Calculated properties

amorphous silicon calcium oxide (Ca/(Si+Ca) = 0.42); r²SCAN+rVV10 (remark: a learned potential made the glass; this method failed its lab check; its conductivities tend to be low); thermal conductivity at room temperature from Allen-Feldman theory 0.839 W/mK; thermal diffusivity a (T = 300 K) 0.418 mm²/s
amorphous silicon barium oxide (Ba/(Si+Ba) = 0.33); r²SCAN+rVV10 (remark: a learned potential made the glass; this method failed its lab check; its conductivities tend to be low); thermal conductivity at room temperature from Allen-Feldman theory 0.546 W/mK; thermal diffusivity a (T = 300 K) 0.304 mm²/s
amorphous tin zirconium magnesium gallium oxide (Zr/(Sn+Zr+Mg+Ga) = 0.26, Mg/(Sn+Zr+Mg+Ga) = 0.2, Ga/(Sn+Zr+Mg+Ga) = 0.18); r²SCAN+rVV10 (remark: a learned potential made the glass; this method failed its lab check; its conductivities tend to be low); thermal conductivity at room temperature from Allen-Feldman theory 0.905 W/mK; thermal diffusivity a (T = 300 K) 0.364 mm²/s
melt-quenched amorphous hafnium magnesium strontium oxynitride (Mg/(Hf+Mg+Sr) = 0.27, Sr/(Hf+Mg+Sr) = 0.08, N/(N+O) = 0.06); r²SCAN+rVV10 (remark: a learned potential made the glass; this method failed its lab check; its conductivities tend to be low); thermal conductivity at room temperature from Allen-Feldman theory 0.785 W/mK; thermal diffusivity a (T = 300 K) 0.319 mm²/s
amorphous SiAlLaON (22.9 at.% Si, 9.7 at.% Al, 6.2 at.% La, 44.7 at.% O and 16.5 at.% N); r²SCAN+rVV10 (remark: a learned potential made the glass; this method failed its lab check; its conductivities tend to be low); thermal conductivity at room temperature from Allen-Feldman theory 0.874 W/mK; thermal diffusivity a (T = 300 K) 0.434 mm²/s
amorphous Sb-Te-Ge-Ag (30 at.% Te, 19 at.% Ge and 13 at.% Ag, balance Sb); r²SCAN+rVV10 (remark: a learned potential made the glass; this method failed its lab check; its conductivities tend to be low); thermal conductivity at room temperature from Allen-Feldman theory 0.169 W/mK; thermal diffusivity a (T = 300 K) 0.124 mm²/s
amorphous Hf-Ge-O (cation ratio Hf:Ge = 92:8); r²SCAN+rVV10 (remark: a learned potential made the glass; this method failed its lab check; its conductivities tend to be low); thermal conductivity at room temperature from Allen-Feldman theory 0.828 W/mK; thermal diffusivity a (T = 300 K) 0.327 mm²/s
amorphous HfAlZrON (29.7 at.% Hf, 5.8 at.% Al, 3.1 at.% Zr, 35.6 at.% O and 25.8 at.% N); r²SCAN+rVV10 (remark: a learned potential made the glass; this method failed its lab check; its conductivities tend to be low); thermal conductivity at room temperature from Allen-Feldman theory 0.819 W/mK; thermal diffusivity a (T = 300 K) 0.330 mm²/s